Computed values

monoclinic HfO2 (space group P21/c, No. 14), interstitial Rh atom, net spin 1 μB at charge +2 and 0 μB at charge +1 | HSE06 (remark: such barriers missed their lab check, and real ones can be far lower) | classical capture barrier from the configuration-coordinate curves (electron capture at charge +2) 1.52 eV | Marcus capture barrier (electron capture at charge +2) 1.74 eV
beta-Si3N4 (space group P63/m), Rh on Si's site, net spin 0 μB at charge -3 and 1 μB at charge -4 | HSE06 (remark: one charge is never the lowest (negative U); the spin is unsure; an unsure charge correction; such barriers missed their lab check, and real ones can be far lower) | classical capture barrier from the configuration-coordinate curves (electron capture at charge -3) 0.01 eV | Marcus capture barrier (electron capture at charge -3) 0.00 eV